First-principles data

At the r²SCAN+rVV10 level, ordered Sr₀.₅Ca₀.₅I₂ (#74) shows a volume per atom of 44.2 Å³ per atom.

According to r2SCAN meta-GGA, Na2Ag2O3 (C2/m) has a net magnetic moment μ of 0.00 Bohr magnetons per atom.

At the r2SCAN meta-GGA level, Sc5Ni3C6 (Pmm2) shows a computed E_gap of 0.00 eV.

At the an optimally tuned hybrid with spin-orbit coupling level, TlCaBr₃ (thallium calcium bromide) (#63) shows a computed E_gap of 5.54 eV.

According to TASK, AlNaS₂ (#166) has a computed TASK lowest direct band gap minus fundamental band gap of 0.59 eV.

At the r²SCANh level, RbAuO2 (Pmn21) shows a ΔHf of -0.75 eV/atom.

According to r2SCAN meta-GGA, HfFeB3 (Cmcm) has a largest atom-resolved magnetic moment of 2.13 Bohr magnetons, a magnetization of 0.00 T, an absolute value of the spin polarization at EF of 0.0 % and a ferromagnetic stabilization energy relative to the lowest competing magnetic order of -70 meV per magnetic atom.

According to r²SCAN+rVV10, elpasolite LuNaCs₂F₆ has a ΔHf of -3.64 eV/atom.

At the r²SCAN+D4 level, Au6SeS2 (P42/nnm) shows a density of 9.62 g/cm3.

According to DFT (PBE), TaPt (Cmcm) has a G of 56.3 GPa and a Young's modulus of elasticity of 156 GPa.

According to r2SCAN meta-GGA, Sr₃BaSiI₄ (#12) has a density of 3.93 g/cm3, an energy relative to the most stable decomposition products of 40 meV/atom and a crystal binding energy relative to isolated atoms of 3.40 eV/atom.

According to r²SCAN+rVV10, HgZnSiS4 (I-4) has a computed E_gap of 2.25 eV.

At the DFT (PBE) level, Gd₂EuO₄ (#63) shows a volume per atom of 15.4 Å³ per atom.

At the PET-MAD corrected by r²SCAN level, Ca5Cu2Cd (I4/mcm) shows a latent heat of fusion per unit volume of the cold crystal of 0.54 kJ/cm³.

According to r2SCAN meta-GGA, CuKF₄ (#127) has a net magnetic moment μ of 0.00 Bohr magnetons per atom.

At the r2SCAN meta-GGA level, Cu₃Pt₂Y (#44) shows a net magnetic moment μ of 0.00 Bohr magnetons per atom.

According to evGW0, rhombohedral perovskite cesium germanium chloride has a computed E_gap of 3.55 eV.

At the r2SCAN meta-GGA level, HfMnCo2B (P4/mbm) shows a volume per atom of 11.5 Å³ per atom.

At the DFT (PBE) level, FeOF (Pmn21) shows a volume per atom of 11.2 Å³ per atom.

According to r2SCAN meta-GGA, Rh₂LiB₂ (#15) has a ΔHf of -0.31 eV/atom.

According to a learned potential, on a structure that the potential relaxed and DFT didn't, AlB₃O₆ (aluminum metaborate) (#14) has a volume after relaxation with a machine-learning interatomic potential instead of DFT of 9.16 Å³ per atom, an E_f (MLIP energy and geometry, not DFT-relaxed) of -2.848 eV/atom and an energy relative to competing phases from a machine-learning potential, on a geometry optimized with the potential but not with DFT of 56 meV/atom.

According to r2SCAN meta-GGA, V₂BaH₅O (#109) has a net magnetic moment μ of 0.00 Bohr magnetons per atom.

At the r2SCAN meta-GGA level, PuV2O7 (Cmc21) (remark: the magnetic order is undecided) shows a largest atom-resolved magnetic moment of 3.56 Bohr magnetons, a magnetization of 0.39 T and a ferromagnetic stabilization energy relative to the lowest competing magnetic order of 0.0 meV per magnetic atom.

At the r²SCAN+U level, NiAgTl₂F₅ (#123) shows a volume per atom of 16.3 Å³ per atom.